Computed values

compound  symmetry  case  method  remark  result
Zr2PdZn2  P4/mbm  neutral Zn-on-Pd antisite, 30-atom cell, from the pure elements  DFT (PBEsol)  -  formation energy 0.74 eV
Pb3TeO4I2(010) slab  Amm2  slab thickness = 5.7 Å  DFT (PBEsol)  -  surface energy 0.43 J/m²
AgTl2CrCl6  C2/m  neutral chromium self-interstitial, supercell size: 30 atoms  HLE17  -  calculated gap between filled and empty levels 0.000 eV
Hf3Pd2NiGaAl2  -  (010) thin film, ~12 Å thick ({10-10} of the parent hexagonal lattice), outermost Pd replaced by Pt  MGGAC  -  density of states within about 0.2 eV of the Fermi level 0.506 states/eV per atom
Rb2InBiCl6  R3  -  PBEsol+D3  doubtful: it includes the strain energy of another functional's geometry  formation energy -1.49 eV per atom
Mn3Fe2Co3  Pmm2  -  PBEsol+SOC  doubtful  net magnetic moment 0.17 μB per atom
Pt2Si  I4/mmm  Rh substituting for Si, 1 in 8  r2SCAN meta-GGA  -  density of states within about 0.4 eV of the Fermi level 0.429 states/eV per atom
MnFeS2  P-4m2  nanosheet, 1 layer thick  HSE06+D3(BJ)  doubtful  work function 5.85 eV
Nb3MoCo3  P6mm  -  r2SCAN meta-GGA  -  volume 14.1 Å³ per atom
Sc6Pd2Ga3Sn  I4mm  -  r2SCAN+D3(BJ)  -  volume 18.8 Å³ per atom
open-framework Si (Si24)  Cmcm  substitutional iridium atom (site 3 of 3), site fraction 1/60  r2SCAN meta-GGA  -  net spin moment of the cell 1 μB; largest spin moment on one atom 0.127 μB
CaSc4Zn5(101) slab  P4/mmm  slab thickness = 9.9 Å  r2SCAN+rVV10  -  calculated band gap 0.00 eV
W2Pt3Pd(110) slab  Pmm2  slab thickness = 9.0 Å  HSE06 hybrid DFT  -  density of states within about 0.2 eV of the Fermi level 0.380 states/eV per atom
YPd4Sb2(001) slab  P4_2/mnm  slab thickness = 10.8 Å  DFT (PBEsol)  -  surface energy 1.33 J/m²
LaH2I  P-3m1  nanosheet, 1 layer thick  rVV10  -  cleavage energy 0.29 J/m²
BaLaTe2  P4/mmm  -  r2SCAN+D4  -  density of states within about 0.4 eV of the Fermi level 0.546 states/eV per atom
A15 V3Al  -  silver-on-aluminum substitution, x_Ag = 25%  r2SCAN meta-GGA  -  density of states within about 0.4 eV of the Fermi level 1.207 states/eV per atom; net spin moment of the cell 0.000 μB; largest spin moment on one atom 0.000 μB
VPd2NiGe2(001) slab  P-4m2  slab thickness = 13.3 Å  HSE06 hybrid DFT  doubtful: it includes the strain energy of another functional's geometry  surface energy 0.77 J/m²
NbVMo2B4(010) slab  Amm2  slab thickness = 7.9 Å  r2SCAN+SOC  doubtful: it includes the strain energy of another functional's geometry  surface energy 4.09 J/m²
BaYAu2  P4/mmm  -  HSE06 hybrid DFT  -  density of states within about 0.4 eV of the Fermi level 0.669 states/eV per atom
In2Sn3S7  P21/m  -  HSE06 hybrid DFT  -  lattice constant a 11.48 Å; lattice constant b 3.785 Å; lattice constant c 13.24 Å
Cd2Zn3S2Te3  R3m  -  DD-RSH-CAM  -  calculated widest gap near the Fermi level 1.241 eV; calculated gap between filled and empty levels 1.241 eV
AuAg3  Pnma  gallium-on-gold substitution, site fraction 1/8  r2SCAN meta-GGA  -  density of states within about 0.4 eV of the Fermi level 0.259 states/eV per atom
half-Heusler TaIrGe  -  ruthenium-on-iridium substitution, site fraction 1/8  DFT (PBEsol)  -  substitution energy 1.27 eV